First-principles data

| Crystal | Space group | Method | Result |
|---|---|---|---|
| monoclinic Al1 B1 Ga1 In1 P4 | Pm, #6 | hybrid DFT (HSE06) | mean distance from Al to its 4 nearest neighbours 2.352 Å; mean distance from In to its 4 nearest neighbours 2.522 Å |
| orthorhombic Al3 As1 Ga1 Sb3 | Pmm2, #25 | hybrid DFT (HSE06) | mean distance from Al to its 4 nearest neighbours 2.628 Å |
| monoclinic Al1 As6 B1 Ga1 In3 | Cm, #8 | DFT (r2SCAN) | mean distance from Al to its 4 nearest neighbours 2.423 Å; mean distance from In to its 4 nearest neighbours 2.624 Å |
| monoclinic Al3 As4 In1 | Cm, #8 | hybrid DFT (HSE06) | mean distance from Al to its 4 nearest neighbours 2.472 Å |